Computed values

the reaction H2* → 2 H* on Mo(321) precovered with 10.8 O per nm², 1.11 nm² cell by optB88-vdW//rev-vdW-DF2 (remark: the same calculation in rev-vdW-DF2 missed its lab check on clean surfaces' barriers) → reverse activation energy relative to the separately adsorbed products 1.30 eV, apparent activation energy relative to the gas-phase reactant -0.27 eV, transition-state energy relative to that on the clean surface, both referenced to the gas phase 0.08 eV